Computed values

B2 ScRu (Pm-3m) was studied in DFT (PBEsol) (remark: not checked against measurements), where its (ħω_p)² equals 57.2 eV². an O vacancy near the interfaces of Hf0.5Zr0.5O2 over SiO2 on Si(001) (0.1 Å into the amorphous SiO2 from interface 3, the second interface of SiO2 with Hf0.5Zr0.5O2, at a site bonded to 2 Hf + 1 Zr) was studied in hybrid DFT (HSE06) (remark: one site in one model), where its M_tot (spin) for charge state +1 equals 1 Bohr magnetons, its shortest Hf-Zr distance across the vacancy in charge state +1 equals 3.22 Å and its Hirshfeld spin moment of the Hf atom carrying the most spin, charge state +1 equals 0.49 Bohr magnetons. Within r2SCAN-D4/SMD//B3LYP-D4 with no outer waters, the aqueous conversion of [Ti(C2O4)(OH)2(H2O)2] (distorted octahedral, singlet, ligand bound by 2 carboxyl O) to [Ti(C2O4)(OH)2(H2O)] (trigonal bipyramidal, singlet, ligand bound by 2 carboxyl O) (balanced by liquid water; ligand, in any protonation state: oxalate) (remark: not checked against measurements) is found to have a standard Gibbs energy difference (products − reactants) at 25 °C of 17.9 kJ/mol. Within rev-vdW-DF2, an adlayer of CH on Si-terminated MnP-type RhSi(011) (axes b < a < c) (1.58 nm² cell) (remark: not checked against measurements) is found to have an integral formation energy per adsorbate at 0.6 nm⁻², CH4(g)/H2(g) references of 1.97 eV. trisilylamine adsorbed on hydroxylated wurtzite ZnO(10-10), with 3.0 terminal OH, 3.0 bridging OH and 3.0 H2O per nm² (molecular adsorption, coverage 0.75 nm⁻²) was studied in HSE06-D3//r2SCAN+rVV10 (remark: not checked against measurements; at best metastable, as a reacted form is lower in r2SCAN+rVV10), where its electronic adsorption energy ΔE_ads, exothermic negative equals -0.69 eV. Within r2SCAN + Boltzmann transport with a constant relaxation time, PtPb3Bi (P42/mnm) (r2SCAN structure) (remark: this method missed its lab check on Hall coefficients for a constant mean free path; without dispersion, so weakly bound layers or chains may lie too far apart; the mean Hall coefficient's sign depends on the scattering that is assumed) is found to have an ordinary Hall coefficient R0 at 295 K in a weak field parallel to a (negative for electron-like carriers) of -1.22 ×10⁻¹⁰ m³/C, an ordinary weak-field Hall coefficient at 295 K with the field along the c axis (negative for electron-like carriers) of -2.59 ×10⁻¹⁰ m³/C and a directional mean of the ordinary Hall coefficient for ωcτ ≪ 1 at 295 K (RH < 0 for electrons) of -1.67 ×10⁻¹⁰ m³/C. Within ωB97M-V//r2SCAN+rVV10, the reaction O-HfBr3* + H → O-HfBr2* + HBr (ligand's removal by a hydrogen atom; following O-H* + HfBr4 → O-HfBr3* + HBr; the grafted Hf is bonded to one O and one OH of the surface) on hydroxylated α-cristobalite SiO2(101) with 4.9 single silanols per nm² (1.63 nm² supercell) (remark: not checked against measurements) is found to have an E_ads of the unreacted molecule (negative = bound) of 0.02 eV, a net reaction energy including product desorption, from separated reactants to separated products of 0.68 eV, a reaction energy ΔE, separated reactants → adsorbed products (before desorption) of 0.33 eV and an energy needed to release the adsorbed product into the gas phase of 0.35 eV. nitrogen-doped 2H-MoSe2 (P63/mmc) at a doping level of 5.0×10²⁰ atoms/cm³ (1.56% Se-site substitution) (ordered uncharged dopants in a bulk layered crystal, r2SCAN+rVV10-optimized lattice of the undoped material, spin-orbit effects ignored) was studied in TASK on r2SCAN+rVV10 geometries (remark: not checked against measurements; its carriers are neither clearly free nor bound), where its energy shift of the bottom of the conduction band on doping, with the cores of the host atoms lined up equals 0.045 eV, its unfolded spectral weight of the conduction band minimum equals 93 %, its N share of the CB edge equals 0.1 % and its CBM exchange splitting ΔEex (minority − majority) equals 0.015 eV. Within optB86b-vdW, an antiparallel bilayer of HfS2 in AbC AcB stacking (sites lettered from the bottom, anions in capitals) (remark: not checked against measurements) is found to have a vacuum-aligned VBM (upper-side vacuum) of -6.423 eV and a conduction band minimum relative to the top vacuum level of -5.308 eV. Within r2SCAN+rVV10, the reaction HfCl4 → HfCl3* + Cl* at a full inhibitor layer of 1,2-ethanedithiol (bound by ethanedithiol → C2H4* + 2 S* + H2; 2.0 per nm²), less one molecule per cell, on W(110) (clean surface) (surface cell area 1.48 nm²) (remark: not checked against measurements; the inhibitors move aside, over an unknown barrier) is found to have a reaction energy to the adsorbed products, relative to the separated reactants of -2.07 eV. Within ωB97M-V//ωB97X-D3(BJ), the gas-phase dissociation SiCl(NHMe)⁻ → Si(NHMe) + Cl⁻ (remark: not checked against measurements) is found to have an E_diss at 0 K of 1.11 eV. Ti_Al substitution at the Σ5 (210)[001] STGB in Cu3Au-type Al3Sc (with 0.89 solute atoms per square nanometre) was studied in DFT (LDA) (remark: the functionals differ on the solute's moment), where its μ(Ti solute) equals 0.00 Bohr magnetons. H2S adsorbed on Cl-terminated Ge(100)-(2×1) with one Cl per dimer atom (molecular adsorption, coverage 0.78 nm⁻²) was studied in ωB97M-V//r2SCAN+rVV10 (remark: not checked against measurements), where its electronic adsorption energy ΔE_ads, exothermic negative equals -0.17 eV. An In atom (neighbours O at 2.02, 2.09, 2.14 and 2.21 Å; H at 1.81 Å; nearest metal Zn at 3.01 Å; 1.81 Å from the defect) at an O vacancy holding two H (charge +2; as one H on metal and a hydroxyl; the missing O was bonded to 4 In; nearest metals In at 2.0 Å, In at 2.2 Å, In at 2.3 Å, In at 2.5 Å and Ga at 3.5 Å) in amorphous InGaZnO_x (In/Ga/Zn molar ratio 3/1/2) was studied in DFT (r2SCAN) (remark: not checked against measurements; a learned potential made the glass; includes a lasting rearrangement of the glass; without the cell's charged background, about 0.2 eV higher per unit of positive charge; with the core hole its sign may differ), where its In 1s binding energy shift in the initial-state approximation, relative to the In mean in the pristine film equals 0.25 eV and its initial-state ΔBE(In 1s) vs. the same atom without the defect equals 0.46 eV. Within hybrid DFT (HSE06), a tungsten substitutional on cerium (WCe) in ceria (CeO2) (remark: a further charge may be stable) is found to have a maximum stable charge state, q_max of 2 e and a lower limit of the stable charge states of 0.00 e. A free-standing 0.66 nm thick (111) film of Rh (Fm-3m) (3 atomic layers, with 8 Cl atoms/nm² adsorbed in an ordered layer on the top face, 300 K, current along [1-21]) was studied in PBEsol on rescaled r2SCAN geometries (remark: not checked against measurements; the adsorbed atoms are so close that they probably repel and overlap), where its width-normalised ballistic conductance for a chemical potential shift of -0.2 eV equals 15.0 G₀/nm, its width-normalised ballistic conductance for a chemical potential shift of -0.1 eV equals 14.9 G₀/nm, its width-normalised ballistic conductance for a chemical potential shift of +0.1 eV equals 13.4 G₀/nm and its width-normalised ballistic conductance for a chemical potential shift of +0.2 eV equals 13.6 G₀/nm. t-ZrO2:Al (P42/nmc) with 6.25% Al on the cation sublattice and 1.56% charge-compensating V_O on the O sublattice (no applied stress, one SQS realization with cell contents Zr30Al2O63) was studied in DFT (PBEsol) (remark: not checked against measurements), where its calculated band gap (counting any defect levels) equals 3.86 eV. Carbon at an interstitial site (C_i) in GaAs (charge +1, spin 1/2, about C2v symmetry, nucleus: Ga with 4 As at 2.43 to 2.46 Å, 3.47 Å from the atom with the most spin, mean of 4 alike) was studied in hybrid DFT (HSE06) (remark: the isotropic part lacks core polarization), where its A_iso(⁶⁹Ga) equals 115 MHz and its Ga-69 dipolar hyperfine constant A_dip (A∥ = A_iso + 2A_dip) equals 9.06 MHz. Within HSE06 on r2SCAN geometries, an O vacancy holding one H (charge 0; as H on metal; the missing O was bonded to 3 In and 1 Ga; nearest metals Ga at 1.7 Å, In at 2.0 Å, In at 2.3 Å, In at 2.5 Å and Ga at 3.4 Å) in amorphous InGaZnO4 (a-InGaZnO4) (remark: not checked against measurements; a learned potential made the glass; this form is never the stable one in HSE06) is found to have an RMS field spread σB of the whole In, Ga and H EPR hyperfine pattern about its center of gravity of 44.1 mT, an overall ESR hyperfine broadening from In, Ga and H nuclei (standard deviation σ, single dominant nucleus excluded) of 34.5 mT and a spin PR (fraction of the ~170-atom supercell) of 0.045. An In atom (bonded to 6 O; 3.97 Å from the defect) at an O vacancy holding two H (charge 0; as two H on metals; the missing O was bonded to 3 In and 1 Ga; nearest metals In at 2.2 Å, In at 2.2 Å, In at 2.2 Å, Ga at 2.3 Å and In at 3.1 Å) in amorphous InGaZnO_x (In/Ga/Zn molar ratio 4/1/1) was studied in DFT (r2SCAN) (remark: such values missed their lab check, which had only other elements; a learned potential made the glass; the sign means little, as η is near 1), where its ¹¹⁵In nuclear quadrupole coupling constant (C_Q) equals 311 MHz and its asymmetry parameter of the nuclear quadrupole interaction equals 0.95. polar o-ZrO2 with 6.25% of the cations replaced by Ge ((111) thin film, in-plane biaxial strain 0%, one Zr30Ge2O64 quasirandom supercell, homogeneous ferroelectric switching with the path passing through the tetragonal polymorph) was studied in r2SCAN+rVV10, where its mean anion–cation relative displacement equals 0.473 Å and its effective charge of an anion over its travel equals -1.94 e. Within scalar-relativistic r2SCAN, an isolated Ar⁰–Br⁰ atom pair (Φ = V/VC, with VC the bare-nucleus Coulomb repulsion, lowest electronic state found) (remark: not checked against measurements) is found to have a φ(r = 0.5 Å) of 0.0669, a φ(r = 0.6 Å) of 0.0451, a φ(r = 0.7 Å) of 0.0324, a φ(r = 0.8 Å) of 0.0243, a φ(r = 0.9 Å) of 0.0184 and a φ(r = 1 Å) of 0.0137. an isolated Ru⁰–Au⁰ atom pair (lowest-lying state found, measured from the free-atom dissociation limit) was studied in scalar-relativistic ωB97M-V (remark: not checked against measurements), where its interaction energy ΔE_int at 0.9 Å equals 428.9 eV, its interaction energy ΔE_int at 1 Å equals 261.6 eV, its interaction energy ΔE_int at 1.1 Å equals 162.8 eV, its interaction energy ΔE_int at 1.2 Å equals 103.1 eV, its interaction energy ΔE_int at 1.3 Å equals 66.03 eV and its interaction energy ΔE_int at 1.4 Å equals 42.25 eV. Within transition-state theory on HSE06-D3(BJ)//r2SCAN+rVV10, the reaction SiH3CH3(g) → SiH2CH3* + H* (dissociative adsorption; SiH2CH3 goes to the Ge atom and H to the Si atom) at two neighbouring rebonded atoms at a step's foot (bare Si and bare Ge) on stepped Si(001)-(2×1) with rebonded SB steps, H-terminated except at the reaction site (4.73 nm² supercell) (remark: r2SCAN+rVV10 missed its lab check on barriers) is found to have a lg(r/s⁻¹) per free surface site, gas → TS, 1 Torr, 400 °C of 4.7, a lg(r/s⁻¹) per free surface site, gas → TS, 1 Torr, 600 °C of 4.1, a lg(r/s⁻¹) per free surface site, gas → TS, 1 Torr, 800 °C of 3.8, a lg(r/s⁻¹) per free surface site, gas → TS, 1 Torr, 1000 °C of 3.6, a log10 k_ads→TS (k in s⁻¹) at 400 °C of 10.4 and a log10 k_ads→TS (k in s⁻¹) at 600 °C of 10.9. Within r2SCAN+rVV10, (3-aminopropyl)triethoxysilane adsorbed on Si(100)-(2×1), with one H on each dimer atom (molecular adsorption, coverage 0.42 nm⁻²) is found to have a net QTAIM charge of the adsorbate of 0.00 e and a shift in the local vacuum level above the surface upon adsorption of -0.41 eV. A nitrogen substitutional on oxygen adjacent to a carbon substitutional on oxygen (NO–CO) in cubic In2O3 (charge +3, C1 symmetry, local vibrational mode: the 2nd highest of 7) was studied in DFT (r2SCAN), where its kinetic energy distribution (KED) fraction for the C atom in the defect equals 0.69, its fractional contribution to the kinetic energy of the mode from one oxygen atom located 1.32 Å from the defect carbon equals 0.20, its fractional contribution to the kinetic energy of the mode from one oxygen atom located 1.35 Å from the defect carbon equals 0.05, its kinetic energy distribution (KED) fraction for the N atom in the defect equals 0.05 and its angle of the mode eigenvector to a ⟨110⟩ axis at the defect's carbon atom equals 4 deg. polar o-ZrO2 with 6.25% of the cations replaced by Gd and 1.56% of the O sites left vacant as compensation (film orientation (111), biaxial strain -2%, alloy model: one Zr30Gd2O63 SQS, domain state: single, tensor axes: 1 = long axis, 3 = P direction from the fluorite reference) was studied in r2SCAN+rVV10 (remark: not checked against measurements; the polar phase is strongly distorted), where its C44 equals 62 GPa, its C55 equals 63 GPa and its C66 equals 94 GPa. the Σ19 (116)[1-10] symmetric tilt grain boundary in bcc Ta was studied in PBEsol + Landauer transport (remark: the same calculation in r2SCAN missed its lab check), where its areal resistance equals 0.643 fΩ m², its mean electron reflection probability equals 53.8 % and its Landauer conductance divided by cross-sectional area equals 0.8373 ×10¹⁵ S/m². Within rev-vdW-DF2//r2SCAN+rVV10, the reaction Cu* + HI(g) + PMe3(g) → CuI(PMe3)(g) + 0.5 H2(g) at the added Cu atom (originally bonded to 3 Cu) on Cu(111) surface with an adatom (1.37 nm² supercell) (remark: not checked against measurements) is found to have an overall energy of reaction per atom etched of -1.37 eV. MoO2Cl2 adsorbed on Mo(110) (clean surface) (surface cell area 1.12 nm²) was studied in r2SCAN+rVV10 (remark: a structure isn't fully relaxed; the adsorbed molecule has a nearly broken bond), where its minimum adsorbate–surface Mo–Mo distance equals 2.39 Å, its d_min(O_molecule–Mo_surface) equals 1.91 Å, its d_min(Cl_molecule–Mo_surface) equals 2.51 Å, its maximum relative elongation of the molecule's Mo–Cl bonds on adsorption equals 27 % and its Bader charge of the adsorbate equals -2.42 e. Within DFT (r2SCAN), an In atom (bonded to 6 O; 2.63 Å from the defect) at interstitial H (charge +1; as a hydroxyl; nearest metals Zn at 2.4 Å, In at 2.5 Å, Zn at 2.5 Å, In at 2.6 Å and In at 2.6 Å) in amorphous InGaZnO_x (In/Ga/Zn molar ratio 4/2/3) (remark: not checked against measurements; a learned potential made the glass; without the cell's charged background, about 0.2 eV higher per unit of positive charge; with the core hole its sign may differ) is found to have an In 1s binding energy shift in the initial-state approximation, relative to the In mean in the pristine film of -0.06 eV and an initial-state ΔBE(In 1s) vs. the same atom without the defect of 0.29 eV. amorphous gallium zinc oxide (1:1 Ga:Zn) with one O replaced by N (first shell of the O site before the defect is introduced: Ga at 1.91 Å, Zn at 1.98, 2.00 and 2.02 Å) was studied in hybrid DFT (HSE06) (remark: a learned potential made the glass; not checked against measurements, and a related check on crystals missed; a single hole may be bound too weakly; one site in one model), where its transition level ε(0/1+) measured down from the CBM equals 0.71 eV, its transition level ε(1-/0) measured down from the CBM equals 1.06 eV, its transition level ε(0/1+) measured from the VBM equals 1.84 eV and its transition level ε(1-/0) measured from the VBM equals 1.49 eV.